r²SCAN+U run on MnIn2F8 [C2/m], at 300 K finished: upper cut-off frequency enclosing 50% of the integrated spectral thermal conductivity κ(ω) = 57 cm^-1, upper cut-off frequency enclosing 90% of the integrated spectral thermal conductivity κ(ω) = 192 cm^-1
DFT (r2SCAN) run on post-perovskite CaO3Pt, at 300 K finished: upper cut-off frequency enclosing 50% of the integrated spectral thermal conductivity κ(ω) = 103 cm^-1, upper cut-off frequency enclosing 90% of the integrated spectral thermal conductivity κ(ω) = 252 cm^-1